Computed values

Q: What does r2SCAN molecular dynamics give for the recoil ejection of Si(OH)2 from the surface of siloxane-bridged (0001) face of α-quartz SiO$_2$, starting bare, with an added HF loading of 4.9 per nm² (centre-of-mass kick of 19.47 eV on Si(OH)$_2$ along the outward normal, anchored by 2 Si-O bonds, Si 1.32 Å under the highest atom, 1.44 nm² cell, 0 K, one trajectory, fragment defined as the kicked atoms plus attached ligands, excluding any that came off)?
A: The greatest force pulling the departing fragment back is 8.92 eV/Å and the rise of the departing fragment at the greatest force is 0.85 Å.

Q: What does r2SCAN molecular dynamics give for the recoil ejection of ZrF from the surface of m-ZrO$_2$($\bar{1}$11) surface, modified from bare by replacing O with 2 F (6.8 nm⁻²) (collective outward surface-normal recoil of 14.21 eV on ZrF with its co-shared ligands, 4 Zr-O, 3 Zr-F and 1 F-Zr substrate bonds, Zr 2.95 Å below the highest atom, 1.33 nm² cell, 0 K, one trajectory, ejecta = kicked atoms and ligands that came along, less those that separated) (remark: may be off, as the trajectory didn't conserve energy well)?
A: The greatest force pulling the departing fragment back is 6.06 eV/Å and the rise of the departing fragment at the greatest force is 0.59 Å.